Computed values

crystal  case  theory  ionization potential (IP) [eV]
LaOAt  neutral missing O atom (v_O) in a sheet, simulation box of 24 atoms  optPBE-vdW  3.9